DFT results

Q: What does r2SCAN, static, by perturbation theory give for zinc carbazate (ZnC2O4N4H6) in Pc?
A: The max. static d_eff (all polarizations parallel) is 0.86 pm/V and the powder average of the second-order non-linear coefficient d at zero frequency is 0.362 pm/V.

Q: What does r2SCAN, static, by perturbation theory give for AsS2 in P2_1?
A: The max. static d_eff (all polarizations parallel) is 35.69 pm/V and the powder average of the second-order non-linear coefficient d at zero frequency is 15.47 pm/V.

Q: What does r2SCAN, static, by perturbation theory give for CsBaBr3 in R3c?
A: The max. static d_eff (all polarizations parallel) is 0.72 pm/V and the powder average of the second-order non-linear coefficient d at zero frequency is 0.38 pm/V.

Task: estimate the r2SCAN, static, by perturbation theory result for RbCaIBr2 in P4mm.
Answer: max. static d_eff (all polarizations parallel) 0.91 pm/V and powder average of the second-order non-linear coefficient d at zero frequency 0.49 pm/V

Task: estimate the r2SCAN, static, by perturbation theory result for Sr2Bi4Ti5O18 in P1.
Answer: max. static d_eff (all polarizations parallel) 15.96 pm/V and powder average of the second-order non-linear coefficient d at zero frequency 8.23 pm/V

Task: estimate the r2SCAN, static, by perturbation theory result for caesium dithionate (Cs2S2O6) in P6_3mc.
Answer: max. static d_eff (all polarizations parallel) 0.23 pm/V and powder average of the second-order non-linear coefficient d at zero frequency 0.196 pm/V

Q: What does the static χ⁽²⁾, static, by perturbation theory give for Na2(C3H6O4SCl)2·H2O in C2/c?
A: The max. static d_eff (all polarizations parallel) is 0.00 pm/V and the powder average of the second-order non-linear coefficient d at zero frequency is 0.00 pm/V.

Q: What does r2SCAN, static, by perturbation theory give for CaGeN2 in I-42d?
A: The max. static d_eff (all polarizations parallel) is 9.00 pm/V and the powder average of the second-order non-linear coefficient d at zero frequency is 6.589 pm/V.

Q: What does the static χ⁽²⁾, static, by perturbation theory give for (C4H4N2)(C2I2) in P-1?
A: The max. static d_eff (all polarizations parallel) is 0.00 pm/V and the powder average of the second-order non-linear coefficient d at zero frequency is 0.00 pm/V.

Task: estimate the the static χ⁽²⁾, static, by perturbation theory result for SiS2 in P21/c.
Answer: max. static d_eff (all polarizations parallel) 0.00 pm/V and powder average of the second-order non-linear coefficient d at zero frequency 0.00 pm/V

Task: estimate the r2SCAN, static, by perturbation theory result for Cu2WSe4 in I-42m.
Answer: max. static d_eff (all polarizations parallel) 53.08 pm/V and powder average of the second-order non-linear coefficient d at zero frequency 38.85 pm/V

Task: estimate the r2SCAN, static, by perturbation theory result for Ag2MgSiTe4 in I-42m.
Answer: max. static d_eff (all polarizations parallel) 94.82 pm/V and powder average of the second-order non-linear coefficient d at zero frequency 69.398 pm/V

Q: What does r2SCAN, static, by perturbation theory give for lead diformate (Pb(HCO2)2) in P2_12_12_1?
A: The max. static d_eff (all polarizations parallel) is 0.16 pm/V and the powder average of the second-order non-linear coefficient d at zero frequency is 0.12 pm/V.

Task: estimate the r2SCAN, static, by perturbation theory result for Sm4O4Se3 in Amm2.
Answer: max. static d_eff (all polarizations parallel) 53.26 pm/V and powder average of the second-order non-linear coefficient d at zero frequency 29.86 pm/V

Q: What does r2SCAN, static, by perturbation theory give for Cu2ZnSiTe2S2 in C2?
A: The max. static d_eff (all polarizations parallel) is 75.39 pm/V and the powder average of the second-order non-linear coefficient d at zero frequency is 41.84 pm/V.

Task: estimate the r2SCAN, static, by perturbation theory result for Cu2SiS3 in Cmc2_1.
Answer: max. static d_eff (all polarizations parallel) 9.26 pm/V and powder average of the second-order non-linear coefficient d at zero frequency 5.21 pm/V

Task: estimate the r2SCAN, static, by perturbation theory result for beta-SeO2 in Pmc21.
Answer: max. static d_eff (all polarizations parallel) 9.16 pm/V and powder average of the second-order non-linear coefficient d at zero frequency 5.79 pm/V

Q: What does r2SCAN, static, by perturbation theory give for lutetium metaphosphate (LuP3O9) in Cc?
A: The max. static d_eff (all polarizations parallel) is 0.72 pm/V and the powder average of the second-order non-linear coefficient d at zero frequency is 0.437 pm/V.

Q: What does r2SCAN, static, by perturbation theory give for AgZn2InSe4 in I-42m?
A: The max. static d_eff (all polarizations parallel) is 42.25 pm/V and the powder average of the second-order non-linear coefficient d at zero frequency is 30.92 pm/V.

Task: estimate the r2SCAN, static, by perturbation theory result for Li2SiS3 in Cmc2_1.
Answer: max. static d_eff (all polarizations parallel) 4.44 pm/V and powder average of the second-order non-linear coefficient d at zero frequency 3.11 pm/V

Task: estimate the r2SCAN, static, by perturbation theory result for As4Se5 in P21.
Answer: max. static d_eff (all polarizations parallel) 16.04 pm/V and powder average of the second-order non-linear coefficient d at zero frequency 9.04 pm/V

Q: What does r2SCAN, static, by perturbation theory give for cinnabar-type mercury(II) selenide?
A: The max. static d_eff (all polarizations parallel) is 32.49 pm/V and the powder average of the second-order non-linear coefficient d at zero frequency is 22.42 pm/V.

Q: What does r2SCAN, static, by perturbation theory give for NaGe2N3 in Cmc21?
A: The max. static d_eff (all polarizations parallel) is 4.80 pm/V and the powder average of the second-order non-linear coefficient d at zero frequency is 3.57 pm/V.

Task: estimate the r2SCAN, static, by perturbation theory result for RbLaSi(CN2)4 in I-4.
Answer: max. static d_eff (all polarizations parallel) 0.65 pm/V and powder average of the second-order non-linear coefficient d at zero frequency 0.48 pm/V

Task: estimate the r2SCAN, static, by perturbation theory result for zinc carbodiimide (ZnCN2) in I-42d.
Answer: max. static d_eff (all polarizations parallel) 0.08 pm/V and powder average of the second-order non-linear coefficient d at zero frequency 0.06 pm/V